Calculated properties

HSE06 ΔSCF on r²SCAN+rVV10 geometries run on Si0.5Ge0.5(100), with OH on each dimer's Si and H on its Ge, on alternate sides of the row, surface Ge atom (bonded to H and 2 Ge, and to C of the adsorbate; 1.4 Å below the adsorbate-free surface's top heavy atom) beside reacted acetylacetone (enol) (inserted into a surface Ge-Si bond), coverage 0.82 per nm² (remark: one random arrangement of the alloy; a 3p hole stands in for the 3d one; other products may be lower) finished: binding energy E_b of the germanium 3d5/2 level with respect to the vacuum level of the surface without adsorbates (calibrated to one measured line) = 33.75 eV, XPS chemical shift of Ge 3d5/2 from the substrate component = 0.33 eV
PBEsol ΔSCF on r²SCAN+rVV10 geometries run on clean (100) surface of germanium with p(2×2) ordering of buckled dimers, surface Ge atom (bonded to 3 Ge, and to F of the adsorbate; 0.6 Å below the adsorbate-free surface's top heavy atom) beside reacted XeF2 (split into Xe (with no bond to the surface) and 2 × F (on Ge)), areal coverage of 0.78 per square nanometer (remark: its lab check passed, but had no case like this; a 3p hole stands in for the 3d one; other products may be lower) finished: binding energy E_b of the germanium 3d5/2 level with respect to the vacuum level of the surface without adsorbates (calibrated to one measured line) = 34.44 eV, XPS chemical shift of Ge 3d5/2 from the substrate component = 0.62 eV
r²SCAN ΔSCF on r²SCAN+rVV10 geometries run on bare (110)-oriented surface of rutile-structured GeO2, surface Ge atom (bonded to 6 O; 1.1 Å below the surface's top heavy atom; one of 6 alike) (remark: its lab check passed, but had no case like this; a 3p hole stands in for the 3d one) finished: E_B(Ge 3d5/2) (E_vac = 0, calibrated to one experimental line) = 37.80 eV, XPS chemical shift of Ge 3d5/2 from the substrate component = -0.73 eV, Ge 3d5/2 CLS in the initial-state approximation, relative to the substrate peak = -0.99 eV, Ge 3d5/2 XPS shift due to final-state effects, measured from the substrate's own peak = 0.26 eV